DFT results

[r²SCAN] Ta3W3Mo in Cm, V_Mo[0] center, 28 atoms per supercell, pure elements as reference: formation energy = 4.1 eV
[r²SCAN] TiMnO4 in Cccm, Ti_Mn[0] center, 36 atoms per supercell, pure elements as reference: formation energy = -3.7 eV
[HSE] BaTeSe2 in C2/c, V_Ba[0] center, 32 atoms per supercell, pure elements as reference (remark: doubtful: it includes the strain energy of another functional's geometry): formation energy = 6.1 eV
[TM] Zn2Cr3GaSe8 in R-3m, neutral Se vacancy (next to 3 Cr and 1 Zn), 28-atom cell, from the pure elements (remark: not the ground state; doubtful: it includes the strain energy of another functional's geometry): formation energy = 3.3 eV
[DFT-LDA] Mg3YZn3 in P63/m, Mg_Y[0] center, 28 atoms per supercell, pure elements as reference: formation energy = 1.0 eV
[DFT-LDA] In2Ga3Al3Sb8 in P1, V_In[0] center (site 1 of 2), 32 atoms per supercell, pure elements as reference (remark: doubtful: it includes the strain energy of another functional's geometry): formation energy = 2.4 eV
[r²SCAN] Zr2TiPd2Ni2As4 in P1, As_Ni[0] center (site 1 of 2), 33 atoms per supercell, pure elements as reference: formation energy = 3.1 eV
[PET-OMat-S (machine-learned potential)] Nb5W in Cmmm, neutral Nb vacancy (next to 8 Nb), 24-atom cell, W-rich: formation energy = 2.7 eV
[MACE-MPA-0 (machine-learned potential)] Ir3NiSi2 in P-4m2, V_Ir[0] center (site 3 of 3), 24 atoms per supercell, pure elements as reference: formation energy = 1.8 eV
[GGA-PBEsol] Ti4ZnGe7 in I-4m2, neutral Ge-on-Ti antisite (10-fold site), 48-atom cell, from the pure elements: formation energy = 3.7 eV
[HSE] HfZr2TiO8 in C2/m, Ti_Zr[0] center, 36 atoms per supercell, pure elements as reference: formation energy = 1.1 eV
[r²SCAN] KCuTe in P-6m2, neutral Cu vacancy, 24-atom cell, from the pure elements: formation energy = 0.0 eV